Computed values

r²SCAN gives Ga replacing Cd (Ga<sub>Cd</sub>) in CdHg<sub>2</sub>ZnS<sub>4</sub> (No. 156) (1/4 substitution) a substitutional energy of 0.6 eV. r²SCAN gives Cd replacing Al (Cd<sub>Al</sub>) (site 2 of 2) in Ga<sub>2</sub>Al<sub>3</sub>N<sub>5</sub> (No. 44) (1/15 substitution) a substitutional energy of 6.2 eV. r²SCAN predicts that Au substituting for Pd (8-fold site) in BaPd5 (P6/mmm) (1 in 30) has a substitutional energy of -0.4 eV. MACE-MPA-0+D3(BJ) (machine-learned potential) predicts that Cl replacing O (Cl<sub>O</sub>) in KCdCO<sub>3</sub>F (No. 188) (1/18 substitution) has a substitutional energy of 2.1 eV. PET-OMat-S (machine-learned potential) predicts that Ge replacing Sn (Ge<sub>Sn</sub>) in In<sub>3</sub>Sn (No. 123) (1/8 substitution) (remark: doubtful: it relaxed to a cell whose proportions differ from the given one's by over 8%) has a substitutional energy of 0.5 eV. SCAN gives Sr replacing Ba (Sr<sub>Ba</sub>) in BaUO<sub>4</sub> (No. 57) (1/4 substitution) (remark: doubtful: it includes the strain energy of another functional's geometry) a substitutional energy of 0.1 eV. HSE predicts that Ga substituting for In (next to 4 Au and 2 Ni) in NiAu5In4 (P-1) (1 in 12) has a substitutional energy of 0.1 eV. HSE predicts that Cd replacing Au (Cd<sub>Au</sub>) in Y<sub>5</sub>Rh<sub>2</sub>Au (No. 69) (1/4 substitution) has a substitutional energy of 1.1 eV. GGA-PBEsol predicts that Si replacing Ga (Si<sub>Ga</sub>) in full-Heusler CrCo<sub>2</sub>Ga (1/8 substitution) has a substitutional energy of -1.0 eV. PET-OMAD-S (machine-learned potential) gives Zr replacing Hf (Zr<sub>Hf</sub>) in HfTaC<sub>2</sub> (No. 166) (1/7 substitution) a substitutional energy of 0.1 eV. r²SCAN+D3(BJ) gives Rh replacing Sr (Rh<sub>Sr</sub>) in infinite-layer SrCuO<sub>2</sub> (1/8 substitution) a substitutional energy of 6.6 eV. r²SCAN predicts that Cu replacing Mg (Cu<sub>Mg</sub>) (next to 1 S and 3 Se) in MgCdSSe (No. 8) (1/8 substitution) has a substitutional energy of 3.2 eV. GGA-PBEsol predicts that Ca replacing Sr (Ca<sub>Sr</sub>) (site 2 of 2) in Sr<sub>2</sub>ZnAl<sub>3</sub> (No. 8) (1/8 substitution) has a substitutional energy of -0.1 eV. HSE gives Mo replacing Mg (Mo<sub>Mg</sub>) in wurtzite MgTe (1/24 substitution) a substitutional energy of 3.9 eV. GGA-PBEsol gives Sb substituting for Ge in BaAuAl2Ge (I4mm) (1 in 5) a substitutional energy of -0.1 eV. vdW-DF-C09 gives Pb replacing Cr (Pb<sub>Cr</sub>) in Ca<sub>2</sub>CrTaO<sub>6</sub> (No. 12) (1/4 substitution) (remark: not the ground state; doubtful: it includes the strain energy of another functional's geometry) a substitutional energy of 5.4 eV.